Simulation summary

4H-CSi (space group P6_3mc, hexagonal), Ir dopant on a Si site (IrSi), 4H polytype, charge 0, spin 1/2, on the hexagonal site of Si, about Cs symmetry, nucleus: Si with 4 C at 1.86 to 1.88 Å, 3.11 Å from the atom with the most spin, mean of 2 alike
functional: PBEsol on HSE06 geometries
remark: the isotropic part lacks core polarization
isotropic part of the ²⁹Si hyperfine tensor: -22.4 MHz
axial spin-dipolar term b of the ²⁹Si A-tensor (A∥ = a_iso + 2b): -1.11 MHz

transition state for conversion of Rh(CH2CHCH2)(CO)2 and CH3SH into Rh(CH3S)(CO)2 and CH3CHCH2 by homogeneous vapor-phase protonolysis, along the singlet reaction coordinate
functional: ωB97X-D3(BJ)
imaginary frequency magnitude: 1146 cm-1
Hirshfeld group charge Q of the atoms originating from the first reactant: -0.03 e

Sb substituting for Si at the coincidence interface of tetragonal MoSi2(110) with Ti-terminated TiN(111), substituting on the most compressed Si site, one solute atom per 0.71 nm², matched at 4:9 surface cells, rotated by 0.1°, TiN strained by 0.9% and 0.6%
functional: r²SCAN
remark: not checked against measurements; an idealized interface, with no sites tried inside the TiN
segregation energy E_seg (zero: solute substituting in bulk MoSi2, negative: bound): 0.23 eV

monoclinic HfO2 (space group P2_1/c, monoclinic), Sr-Ti pair (SrHf–TiHf), charge -2, atom: Ti with 6 O at 1.77 to 2.19 Å, part of the defect
functional: HSE06 ΔSCF on r2SCAN geometries
remark: such values missed their lab check, which had only other elements
Ti 2p core-level binding energy shift relative to substitutional Ti on the Hf site in charge state 0: -0.65 eV

Ru replacing Co at the coincident-site interface formed by Si-terminated CoSi2(111) and Ta-terminated WC-type TaN(0001), 1 solute per 0.86 nm², 7:12 surface unit cell match, twist angle 10.9°, TaN strain -2.2% and -2.2%
functional: r²SCAN
remark: this method missed its lab check; an idealized interface, with no sites tried inside the TaN; the conductor would break within itself first
Rice-Wang strengthening energy per solute atom (positive = strengthening, negative = embrittling), solute remaining on the TaN surface: 1.56 eV
change in work of separation per unit area, solute on the TaN fracture surface: 0.29 J/m^2

diamond cubic Si, Se-Ni pair (Se(Si)–Ni(i)), charge +1, spin 1/2, about Cs symmetry, nucleus: Si with 3 Si at 2.33 to 2.35 Å and 1 Se at 2.46 Å, 4.14 Å from the atom with the most spin
functional: r2SCAN on HSE06 geometries
remark: probably depends on the cell's size
atomic spin population (Voronoi partitioning): 0.099 electrons

a-InZnO (In:Zn = 5:1), O atom (bonded to 4 In; 3.45 Å from the defect) at interstitial H (charge -1; as a hydroxyl; nearest metals Zn at 2.5 Å, In at 2.6 Å, In at 2.6 Å, In at 2.7 Å and In at 3.1 Å)
functional: r²SCAN
remark: not checked against measurements; a learned potential made the glass; it may ionize in a larger cell; metals trap two of the electrons, and in HSE06 such forms are almost never as stable as charge +1; includes a lasting rearrangement of the glass; without the cell's charged background, about 0.2 eV higher per unit of positive charge; with the core hole its sign may differ
initial-state O 1s core-level shift (CLS) from the mean O binding energy in the defect-free film: 0.29 eV
O 1s binding energy shift in the initial-state approximation, relative to the same atom without the defect: -0.04 eV

a-Ga2O3, O atom (bonded to 3 Ga at 1.80 to 2.15 Å), defect-free quenched configuration #6
functional: LAK on r2SCAN geometries
remark: such values missed their lab check; a learned potential made the glass
¹⁷O C_Q: 4.83 MHz